a-InGaZnO4, O atom (bonded to 2 In, 1 Ga and 1 Zn; 2.94 Å from the defect) at an O vacancy holding one H (charge +1; as H on metal; the missing O was bonded to 1 In, 1 Ga and 1 Zn; nearest metals Zn at 1.9 Å, Ga at 2.0 Å, In at 2.2 Å, Ga at 2.6 Å and Ga at 2.9 Å)
functional: r2SCAN meta-GGA
remark: not checked against measurements; a learned potential made the glass; without the cell's charged background, about 0.2 eV higher per unit of positive charge; with the core hole its sign may differ
initial-state O 1s binding-energy shift (relative to its element's mean in the defect-free film): 0.44 eV
initial-state O 1s binding-energy shift (relative to the same atom without the defect): 0.09 eV

amorphous In-Ga-Zn-O (In:Ga:Zn = 2:2:1), O atom (bonded to 1 In and 2 Ga; 3.86 Å from the defect) at interstitial H (charge -1; as H on metal; nearest metals In at 1.7 Å, Ga at 2.5 Å, Ga at 2.6 Å, Zn at 3.2 Å and Ga at 3.3 Å)
functional: r2SCAN meta-GGA
remark: not checked against measurements; a learned potential made the glass; usually not the lowest form at this charge; includes a lasting rearrangement of the glass; without the cell's charged background, about 0.2 eV higher per unit of positive charge; with the core hole its sign may differ
initial-state O 1s binding-energy shift (relative to its element's mean in the defect-free film): -0.06 eV
initial-state O 1s binding-energy shift (relative to the same atom without the defect): 0.02 eV

amorphous In-Ga-Zn-O (In:Ga:Zn = 4:2:3), O atom (bonded to 2 In and 1 Ga; 3.72 Å from the defect) at interstitial H (charge +1; as a hydroxyl; nearest metals Zn at 2.3 Å, In at 2.4 Å, Ga at 2.5 Å, Zn at 2.7 Å and In at 3.0 Å)
functional: r2SCAN meta-GGA
remark: not checked against measurements; a learned potential made the glass; includes a lasting rearrangement of the glass; without the cell's charged background, about 0.2 eV higher per unit of positive charge; with the core hole its sign may differ
initial-state O 1s binding-energy shift (relative to its element's mean in the defect-free film): -0.30 eV
initial-state O 1s binding-energy shift (relative to the same atom without the defect): 0.00 eV

a-In2O3, O atom (bonded to 3 In; 3.09 Å from the defect) at an O vacancy (charge 0; the missing O was bonded to 4 In; nearest metals In at 1.6 Å, In at 1.8 Å, In at 2.2 Å, In at 2.5 Å and In at 3.6 Å)
functional: r2SCAN meta-GGA
remark: not checked against measurements; a learned potential made the glass; with the core hole its sign may differ
initial-state O 1s binding-energy shift (relative to its element's mean in the defect-free film): -0.49 eV
initial-state O 1s binding-energy shift (relative to the same atom without the defect): 0.22 eV

amorphous In-Ga-Zn-O (In:Ga:Zn = 2:1:1), O atom (bonded to 3 In; 3.58 Å from the defect) at an O vacancy holding one H (charge -1; as H on metal; the missing O was bonded to 1 In, 1 Ga and 1 Zn; nearest metals In at 2.2 Å, In at 2.6 Å, Ga at 3.3 Å, Zn at 3.6 Å and Ga at 3.8 Å)
functional: r2SCAN meta-GGA
remark: not checked against measurements; a learned potential made the glass; it may ionize in a larger cell; metals trap two of the electrons, and in HSE06 such forms are almost never as stable as charge +1; includes a lasting rearrangement of the glass; without the cell's charged background, about 0.2 eV higher per unit of positive charge; with the core hole its sign may differ
initial-state O 1s binding-energy shift (relative to its element's mean in the defect-free film): -0.15 eV
initial-state O 1s binding-energy shift (relative to the same atom without the defect): 0.02 eV